Simulation summary

Q: What does DFT (LDA) give for trigonal B2S3 (P3121)?
A: The min. optical phonon freq. at Γ (imag. as negative) is 63.55 cm-1.

Q: What does DFT (PBEsol) give for tetragonal Hf3Mn3Ru4Ir2 (P4/mmm)?
A: The min. optical phonon freq. at Γ (imag. as negative) is 89.64 cm-1.

Q: What does MACE-MPA-0 (machine-learned potential) give for tetragonal Lu2NiAl4Si2 (I4/mmm)?
A: The min. optical phonon freq. at Γ (imag. as negative) is 67.51 cm-1.

Q: What does SevenNet-0 (machine-learned potential) give for MgBi2N (P63/mmc)?
A: The min. optical phonon freq. at Γ (imag. as negative) is -349.6 cm-1.